F6PbSr2 [Immm, #71] / r²SCAN + SOC / spin splitting ΔEVB: 0.00 meV / coefficient α of the SOC-induced valence-band spin splitting: 0.00 eV Å / conduction-electron spin splitting: 0.00 meV / CB spin-splitting coefficient α: 0.00 eV Å